Simulation summary

When Sb on the Se site (site 3 of 4) in RuTa$_3$Se$_8$ (#8) (1 in 16) is calculated with PET-OMat-S (machine-learned potential) (remark: doubtful: it includes the strain energy of another functional's geometry), the ΔE$_{sub}$ is 2.09 eV.
When Ge on the In site (site 3 of 3) in In$_5$La$_3$ (#63) (1 in 20) is calculated with PET-OMAD-S (machine-learned potential), the ΔE$_{sub}$ is -0.67 eV.
We ran DFT (LDA) on N on the O site (site 7 of 7) in CsHS$_2$O$_7$ (#2) (1 in 28) (remark: doubtful: it includes the strain energy of another functional's geometry) and found that its ΔE$_{sub}$ is 3.76 eV.
We ran DFT (LDA) on Bi substituting for Sb (site 6 of 6) in Sb6Se2Te7 (P1) (1 in 12) (remark: doubtful: it includes the strain energy of another functional's geometry) and found that its ΔE$_{sub}$ is -0.24 eV.
We ran DFT-PBEsol on Cd substituting for In (next to 4 As) in In5As3S3 (Pm) (1 in 15) and found that its ΔE$_{sub}$ is 0.84 eV.
When Zr on the Hf site in PdHfSi (#62) (1 in 16) is calculated with DFT-HSE06, the ΔE$_{sub}$ is -0.22 eV.
We ran rVV10 on Sb on the Se site (site 2 of 3) in ordered GeS$_{0.25}$Se$_{0.75}$ (#7) (1 in 12) and found that its ΔE$_{sub}$ is 1.56 eV.
When Ru substituting for Rh in Nb2Mn3Rh (P63/mmc) (1 in 6) is calculated with GAM (remark: doubtful: it includes the strain energy of another functional's geometry), the ΔE$_{sub}$ is 0.17 eV.